LDA gives the point defect Ge_Ga in ordered AgIn₀.₅Ga₀.₅Te₂ (I4̄, no. 82) (1 in every 4 substituted) (remark: doubtful) a substitution energy E_sub of 1.12 eV. PET-OMat-S (machine-learned potential) predicts that the PdFe₃(010) surface (Cmmm, no. 65) (film 6.3 angstroms in thickness) has a γ_surf of 1.85 J/m^2. PBEsol gives the point defect V_Sb⁰ in rock-salt gadolinium antimonide (supercell of 32 atoms, under antimony-rich conditions) a ΔE_f of 3.10 eV. PBEsol predicts that NiPdGeSi (P2₁/m, no. 11) has a shortest interatomic distance d_min of 2.334 Å.